Simulation summary

| Compound | Space group | System | Functional | Remark | Result |
|---|---|---|---|---|---|
| Sr14CaMg | P4/mmm | neutral Sr vacancy (site 2 of 5), 32-atom cell | DFT-HSE06 | - | density of states within about 0.4 eV of the Fermi energy 1.051 states/eV per atom |
| Nb2Ru3In | P4/mmm | (110)-oriented surface, 4.5 Å slab | vdW-DF-cx | doubtful: it includes the strain energy of another functional's geometry | surface energy γ 2.20 J m-2 |
| ErSeO3Cl | Pnma | (010)-oriented surface, 10.4 Å slab | HSEsol | - | maximum local spin moment 2.956 μ_B |
| Rb6Zr3S2F16 | P1 | distant dopant pair | DFT-r2SCAN | doubtful: it includes the strain energy of another functional's geometry | defect–defect interaction energy (negative if attractive) -2.833 eV |